Within B3LYP-D4/C-PCM, the transition state in the aqueous cleavage of the Ti-N bond of Ti(OH)3-NHTi(OH)3 (a cluster model of the oxidised surface of a nitride of Ti) by acid hydrolysis with H3O⁺ (3 further explicit waters, etchant at 1 mol/L, hydrolysis; at this point: Ti-N breaks) is found to have a Ti–N_LG distance (LG: leaving group) of 3.173 Å and an imag. freq. (abs. value) of 62 cm-1.
An O atom (bonded to 1 In, 1 Ga and 2 Zn at 1.84 to 2.20 Å) in InGaZnO4 quenched into the amorphous state at 270 K ps⁻¹ (non-defective cell, melt-quench realization 2) was studied in HSE06 on r2SCAN geometries (remark: such values missed their lab check; a learned potential made the glass), where its oxygen-17 quadrupolar coupling C_Q equals -3.10 MHz.
Hf(NO3)4 adsorbed on a full inhibitor layer of butanethiol (bound by BuSH → C4H9S* + ½ H2; 5.7 per nm²) on clean Ru(0001) surface (1.57 nm² periodic slab, gas held at 10 Pa) was studied in transition-state theory on optB88-vdW//r2SCAN+rVV10 (remark: not checked against measurements; the adsorbed precursor is ionized, so this holds only at about one per cell; with estimated vibrations), where its common logarithm of the fraction of sites occupied by the intact molecule at equilibrium at 250 °C, disregarding reactions equals -4.8.
Within RPBE on rescaled r2SCAN geometries, a free-standing [110] NW (diameter 0.44 nm) of rhodium [Fm-3m] (3 atoms per unit cell, T = 300 K, transport along the wire axis) (remark: not checked against measurements; the relaxation wasn't fully converged) is found to have a conductance in the ballistic limit of 4.12 G₀, a ballistic electrical conductance divided by cross-section area of 2.03 ×10¹⁵ S/m², a conductance per unit cross section relative to bulk in the ballistic limit of 0.896, a σ/σ_bulk in the constant relaxation time approximation with τ = τ_bulk of 0.763 and a percentage of ballistic conductance carried by majority-spin electrons of 61 %.
Within rev-vdW-DF2, the reaction CH2C* → CHC* + H* on Al/Rh-terminated RhAl(110) (remark: not checked against measurements) is found to have a reaction energy for separately adsorbed reactants and products of -0.06 eV.
the Σ11 (441)/(-2-25)[1-10] asymmetric tilt grain boundary in diamond-cubic Si was studied in r2SCAN meta-GGA (remark: not checked against measurements), where its EGB equals 0.730 J m⁻² and its volume expansion per unit grain boundary area equals 0.06 Å.
an interstitial Ca atom in a-SiOₓ (x = 1.5) (net charge 0, mean of per-cell minimum-energy sites) was studied in r2SCAN meta-GGA (remark: not checked against measurements; the glass is a bond-switching model; charge or spin leaves the guest in some cells; the glass settled further in some cells), where its solution energy with respect to elemental bulk Ca equals -0.24 eV and its E_sol (ref. free Ca atom) equals -2.35 eV.
Within r2SCAN+rVV10, an F atom (bonded to Cl, and to Hf of the surface) of intact adsorbed ClF3 on a-HfO2 functionalized with OH at 6.7 groups/nm² (surface coverage 0.84 nm⁻²) (remark: one small patch, and a learned potential made the glass; at best metastable, as a reacted form is lower) is found to have a bonded F–Cl distance of 1.84 Å, a distance from adsorbate F to the bonded surface Hf atom of 2.37 Å and a vertical offset Δz from the highest non-H atom of the pre-adsorption surface of -1.3 Å.
An aluminum vacancy in theta-alumina (charge -2, spin 1/2, on the Al site with 4 O at a mean 1.77 Å, about Cs symmetry, nucleus: Al with 4 O at 1.75 to 1.80 Å, 3.13 Å from the atom with the most spin, mean of 2 alike) was studied in DD-PBE0 on HSE06 geometries (remark: the isotropic part lacks core polarization), where its a_iso(²⁷Al) equals -1.10 MHz and its b(²⁷Al) = (A∥ − A_iso)/2 equals 0.58 MHz.
Within DFT (PBEsol), O_N in the TiN(111)/m-HfO2(001)/TiN(111) stack (3.5 Å into the electrode, measured from interface 1, bonded to 6×Ti, 6.3×10¹³/cm²) (remark: one site in one model; the oxide holds a little charge at the Fermi level; only its sign was checked against measurements) is found to have a shift in electron barrier height (positive if the EWF increases) of -0.01 eV.
A tungsten dopant on a carbon site in 4H-silicon carbide [P63mc] (Wyckoff site 2b, coordination number 4 with Si ligands, mean distance 1.88 Å, optimal growth conditions for this dopant, elemental-referenced chemical potentials -0.15 eV (W) and -0.2 eV (C)) was studied in r2SCAN with HSE06 band edges (remark: not converged with the cell's size; not checked against measurements), where its E_form at the VBM (q = +2) equals 6.23 eV, its E_form at the VBM (q = +1) equals 7.54 eV, its E_form at the VBM (q = 0) equals 9.41 eV, its E_form at the VBM (q = -1) equals 12.40 eV, its E_form at the VBM (q = -2) equals 15.72 eV and its defect formation enthalpy with the Fermi energy at midgap equals 9.11 eV.
Within PBE0-D3(BJ)//ωB97X-D3(BJ), the gas-phase dissociative electron attachment e⁻ + SiH(NEt2) → SiH⁻ + NEt2 (remark: not checked against measurements) is found to have a thermochemical onset at 0 K of 2.54 eV.
Within r2SCAN meta-GGA, In2O3:Sn (Ia-3, [Sn] = 9.5×10²⁰ cm⁻³, 3.12% of In sites) (neutral dopants periodically arranged on sites of symmetry -3 with 6-fold oxygen coordination, undoped lattice constants from r2SCAN, SOC omitted) (remark: the same calculation in HSE06 missed its lab check; another form is close in energy, and other methods may prefer it) is found to have an absorption-edge blueshift of the pristine host in the rigid-band approximation (RBA) at equivalent electron doping of 1.221 eV, an optical mass for the same number of electrons added to the frozen bands of the undoped host of 0.389 mₑ and an unscreened plasma energy of the undoped host in the rigid-band approximation at the same electron concentration of 1.84 eV.
Within r2SCAN+rVV10, one Cs atom on freestanding single-layer h-BN with an isolated N monovacancy (as-landed position, atom supplied from below) is found to have a Cs Bader charge of 0.84 e, a local magnetic moment on the Cs atom from Hirshfeld partitioning of 0.00 μ_B, a total magnetization of 0 μ_B, a shortest cesium–nitrogen distance of 3.11 Å and a shortest cesium–boron distance of 3.12 Å.
Within RPBE, 5-atom Ru cluster on the Cu(100) surface (most stable cluster geometry obtained, surface reaction not included) (remark: the same calculation in r2SCAN+rVV10 missed its lab check; its magnetic state differs between methods) is found to have a per-atom dissociation energy of the supported cluster into isolated adatoms of 1.24 eV, a ΔE for detaching one adatom to infinite separation on the surface of 1.06 eV, an energy per atom relative to the bulk metal of 1.55 eV, an average energy per atom needed to remove all atoms of the cluster from the surface to vacuum as free atoms of 4.42 eV and an energy required to break up into separate 3- and 2-atom clusters on the surface of 2.25 eV.
Within r2SCAN with HSE06 band edges, a boron dopant on a silicon site in β-silicon nitride (at the chemical-potential limit giving the lowest formation energy, Δμ(B) = -1.72 eV, Δμ(Si) = -1.6 eV (elemental references)) (remark: the defect may not keep this charge in a larger cell; not checked against measurements) is found to have an E_form at the VBM (q = +1) of 3.53 eV.
Within HSE06 hybrid DFT, an aluminum dopant on a silicon site next to a hydrogen interstitial defect in disilicon dinitride oxide [Cmc21] (charge +1, spin 1/2, about C1 symmetry, nucleus: Si with 1 O at 1.60 Å and 3 N at 1.70 to 1.77 Å, 1.77 Å from the atom with the most spin) (remark: the isotropic part lacks core polarization) is found to have an isotropic ²⁹Si hyperfine parameter A_iso of 24.2 MHz and an A_dip(²⁹Si) (A∥ = A_iso + 2A_dip) of -0.22 MHz.
the gas-phase dissociative electron attachment e⁻ + AlH2(tBu) → AlH(tBu)⁻ + H was studied in CCSD(T)//ωB97X-D3(BJ) (remark: not checked against measurements), where its thermochemical onset at 0 K equals 2.37 eV.
Within LC-ωPBE-D3(BJ)/SMD//B3LYP-D4, the aqueous YF2(H2O)-OY(OH)2(H2O) + HF reaction (Y–O cleavage, Y2O3 cluster model) (1 M etchant, 3 more waters treated explicitly, bond from the metal to the incoming group forms first) (remark: this method missed its lab check; includes the metal's uptake of water; the metal may hold too few waters; forms with a further bridge, which can be much lower, were left out) is found to have a relative Gibbs energy of the pre-reactive complex (25 °C, separated reactants as zero) of -102.4 kJ/mol, a ΔG‡(TS1) vs. separated reactants (Y–F formation, 25 °C) of -81.8 kJ/mol, a free energy of intermediate 1 (bond not yet cleaved, new ligand other than water bound to the metal) at 25 °C with respect to the separated reactants of -114.1 kJ/mol, a second-intermediate free energy referenced to the free reactants (bond not yet broken, entering group other than water bonded to the metal, 25 °C) of -75.3 kJ/mol, a free energy of the third transition state (Y-O bond breaking) with respect to the isolated reactants at 25 °C of -71.6 kJ/mol and a ΔG of the product complex vs. separated reactants (25 °C) of -84.9 kJ/mol.
An In atom (bonded to 6 O; 3.82 Å from the defect) at an O vacancy holding two H (charge 0; as two H on metals; the missing O was bonded to 4 In; nearest metals In at 2.1 Å, In at 2.2 Å, In at 2.2 Å, In at 2.3 Å and Zn at 3.5 Å) in indium zinc oxide (amorphous, 1 In per 1 Zn) was studied in HSE06 on r2SCAN geometries (remark: such values missed their lab check, which had only other elements; a learned potential made the glass), where its nuclear quadrupole interaction constant C_Q(¹¹⁵In) equals 143 MHz.
GeCl4 on amorphous SiO2 with 4.1 OH/nm² (molecular adsorbate, areal density 0.69 nm⁻²) was studied in r2SCAN+rVV10 (remark: one small patch, and a learned potential made the glass; the surface is metastable, as it has a lower form), where its Bader charge on the adsorbate (net, positive for electron loss) equals 0.03 e and its VL shift upon adsorption equals -0.04 eV.
the reaction NH3* → NH2* + H* on Si-terminated hexagonal MoSi2(10-11) was studied in harmonic transition-state theory on rev-vdW-DF2 (remark: this method missed its lab check on barriers), where its log10 of the forward rate coefficient in s⁻¹ at 200 °C equals 5.1, its log10 of the forward rate coefficient in s⁻¹ at 300 °C equals 6.4, its log10 of the forward rate coefficient in s⁻¹ at 400 °C equals 7.4, its 300 °C reverse rate constant per site at unit coverages, log10(k/s⁻¹) equals -0.4 and its base-10 logarithm of the reactive sticking coefficient at 300 °C equals -2.0.
An ordered monolayer of the phosphonic acid C8H19O3P (R-PO(OH)2 → RPO3H* + ½ H2, R = octyl) on bare Ag(111) (4.63 molecules per nm², 1 per cell) was studied in optB88-vdW on rev-vdW-DF2 geometries (remark: not checked against measurements), where its SAM formation energy per molecule vs the unfunctionalized surface and gas-phase precursor (negative if exothermic) equals -2.06 eV.
Within ωB97M-V//ωB97X-D3(BJ), the gas-phase ion-pair formation e⁻ + SnMe(NMe2)3 → Sn(NMe2)3⁺ + CH3⁻ + e⁻ (remark: not checked against measurements) is found to have a thermochemical onset at 0 K of 8.95 eV.
Within ωB97M-V//ωB97X-D3(BJ), the gas-phase dissociative ionization e⁻ + SiCl2(py) → SiCl(py)⁺ + Cl + 2 e⁻ (py: pyridine) (remark: not checked against measurements) is found to have a thermochemical onset at 0 K of 9.95 eV.
Within r2SCAN-D4//ωB97X-D3(BJ), gaseous ZrCp(OH) (name: (cyclopentadienyl)(hydroxo)zirconium) (remark: not checked against measurements) is found to have a first vertical ionization energy of 5.94 eV, an AIE of 5.90 eV and a VEA of 0.33 eV.
Within r2SCAN meta-GGA, a chromium dopant on a magnesium site in magnesium oxide is found to have a closest chromium–oxygen distance, charge state 0 of 2.09 Å and an off-center distance of the Cr dopant, charge state 0 of 0.00 Å.
a single gas-phase pair of neutral H and S atoms (lowest electronic state found, head-on collision, vs. center-of-mass energy) was studied in scalar-relativistic PBE0 (remark: not checked against measurements), where its apsis of the collision at 1 eV equals 0.939 Å, its apsis of the collision at 3 eV equals 0.888 Å, its apsis of the collision at 10 eV equals 0.775 Å, its apsis of the collision at 30 eV equals 0.618 Å, its apsis of the collision at 100 eV equals 0.4107 Å and its apsis of the collision at 300 eV equals 0.2359 Å.
Cl atom loss from gas-phase AsCl2(NCO)⁻ to give AsCl(NCO)⁻ was studied in ωB97M-V//ωB97X-D3(BJ) (remark: not checked against measurements), where its dissociation energy D_0 equals 3.21 eV.
Within r2SCAN+rVV10, the reaction Ti-O + H2 → Ti-H + H-O of one molecule with one Ti-O bond in vitreous TiO2 (at one 2.22 Å bond picked as typical, with the attacked Ti bonded to 6 O, and the leaving O to 4 Ti at angles of 101°, 109° and 141° to the bond, with the molecule beside it, before it reacts) (remark: a learned potential made the glass) is found to have an atoms-in-molecules (AIM) charge on the Ti undergoing attack of 2.27 e, an AIM charge on the departing oxygen atom of -1.21 e, a net Bader charge on the reacting molecule's attacking H of 0.01 e and a Bader charge q(H) of the transferred atom of -0.01 e.
Within TASK on r2SCAN geometries, β-Ga2O3 (C2/m) with F on 5.56% of the O sites (3.2×10²¹ cm⁻³) (periodic array of neutral dopants, site beside 3 Ga (1 of them tetrahedral), at the undoped r2SCAN lattice, site symmetry m, no spin-orbit coupling) (remark: not checked against measurements; another form is close in energy, and other methods may prefer it) is found to have a band velocity renormalization v/v_undoped at the Fermi surface (corrected for Brillouin-zone folding) of 0.99, an unfolded spectral weight at the Fermi level of 94 %, a proportion of the band's wavefunction weight on F sites at E = EF of 3.0 % and a site-projected band weight at the Fermi surface (replaced atom, before doping) of 3.0 %.
Within PBE0-D3(BJ), the gas-phase reaction AuMe3(py) → AuMe3 + pyridine (py: pyridine) is found to have an Au-N bond length to the leaving ligand in the reactant of 2.153 Å, a total bond order to the leaving ligand (Wiberg-Mayer analysis) of 0.24, a relaxed force constant of the bond that breaks of 129 N/m, a net Bader charge on the leaving group in the reactant of 0.18 e and a De (frozen fragment geometries) of 141 kJ/mol.